Computed values

Calculations on the (11-20) GaInNAs surface (P3m1) (3.8 Å film) with PET-OMat-S (machine-learned potential) yield a surface energy γ of 0.4 J m⁻².
With PBE, we obtain for a neutral Li vacancy in LiC (Immm) (32-atom cell, C-rich) a ΔE_f of 4.0 eV.
With PBE, we obtain for NbRuO4 (Cmmm) an electronic DOS in a window of about ±0.4 eV centered on the Fermi energy of 0.675 states/eV per atom.
With MACE-MPA-0 (machine-learned potential), we obtain for ordered Ba0.5Sr0.5HfO3 (Cmmm) a V/N of 14 Å3/atom.